Computed values

| crystal | space group | system | method | remark | relative energy vs. the P3̄m1 ordering with 33% heteroatomic pairs [meV atom⁻¹] |
|---|---|---|---|---|---|
| trigonal Y₃As₂Bi | P3̄m1, no. 164 | P3m1 ordering, 33% unlike pairs | LDA | doubtful: it includes the strain energy of another functional's geometry | -0.025 |
| trigonal Ba₃OS₂ | P3̄m1, no. 164 | P3̄m1 ordering, 17% unlike pairs | SevenNet-l3i5 (machine-learned potential) | - | -0.845 |
| trigonal Ti₂CN | P3̄m1, no. 164 | P3̄m1 ordering, 100% unlike pairs | TPSS | doubtful: it includes the strain energy of another functional's geometry | 13.17 |
| trigonal Fr₂KI₃ | P3̄m1, no. 164 | P3̄m1 ordering, 17% unlike pairs | GGA-PBEsol | - | 0.039 |